{"compound": "amorphous SiO2 surface with an OH density of 4.1 nm⁻²", "system": "reaction O-H* + Ru(dmbd)(CO)3 → O-Ru(CO)3(dmbd·H)* (Ru(dmbd)(CO)3 = tricarbonyl(2,3-dimethylbutadiene)ruthenium) at a full inhibitor layer of bis(dimethylamino)dimethylsilane (bound by SiMe2(NMe2)2 + H* → SiC4H12N* + C2H7N; 2.1 per nm²), cell footprint 1.45 nm², gas pressure set to 10 Pa", "method": "transition-state theory on rev-vdW-DF2//r²SCAN+rVV10", "remark": "not checked against measurements; one patch of a glass that a learned potential made; the product can fall back, so it assumes a further step that takes 1 s; the slab has a lower form; with estimated vibrations", "log10(net TOF / s⁻¹) at 150 °C, without competing reactions": -29.9, "log10(net TOF / s⁻¹) at 250 °C, without competing reactions": -25.3, "log10(net TOF / s⁻¹) at 350 °C, without competing reactions": -23.7}
{"compound": "clean Mo(110)", "system": "reaction Mo(PhEt)2 → C16H19Mo* + H* (by C-H scission; Mo(PhEt)2 = bis(ethylbenzene)molybdenum) at a full inhibitor layer of aniline (bound by aniline → C6H6N* + ½ H2; 2.6 per nm²), in-plane cell area 1.54 nm²", "method": "optB88-vdW//r²SCAN+rVV10", "remark": "not checked against measurements; a spectator ligand has slipped on or left its metal; a structure isn't fully relaxed; an unconfirmed saddle; the inhibitors move aside, over an unknown barrier", "apparent barrier (transition state vs. separated reactants) [eV]": 1.43, "shift of the transition-state energy by the inhibitor, inhibited less uninhibited surface, each at its best site [eV]": 4.29}
{"compound": "monoclinic InGaZnO4", "space_group": "P2/m, No. 10", "system": "vanadium substituting for Ga, ordered cation sublattice, most stable configuration taken separately for each charge state", "method": "DFT-HSE06", "remark": "not checked against measurements", "hydrostatic strain-induced shift in formation energy for charge state q = +2 at ΔV/V = -1.5%, with E_F at the valence band maximum [meV]": 96, "hydrostatic strain-induced shift in formation energy for charge state q = +2 at ΔV/V = +1.5%, with E_F at the valence band maximum [meV]": -98, "change in defect formation energy at -2% biaxial strain in the (001) plane for charge state +2, with the Fermi level at the VBM [meV]": -224, "change in defect formation energy at +2% biaxial strain in the (001) plane for charge state +2, with the Fermi level at the VBM [meV]": 205, "ΔE^f (q = +2, E_F = E_v, σ ∥ [100], ε = -1%) [meV]": -16, "ΔE^f (q = +2, E_F = E_v, σ ∥ [100], ε = +1%) [meV]": 12}
{"compound": "the reaction TiBr2* + H* → TiBr* + HBr* on Al-terminated Al3Ti(110)", "method": "rev-vdW-DF2", "remark": "this method missed its lab check", "energy barrier measured from the isolated adsorbed reactants [eV]": 2.16}